Calculated properties

| Crystal | Space group | Case | Functional | Ionization potential [eV] |
|---|---|---|---|---|
| (112̄0)-oriented rhombohedral ordered Mg₀.₂Cd₀.₂Zn₀.₆Se surface | R3m, rhombohedral | film thickness 6.1 Å | PBE+D3 | 5.72 |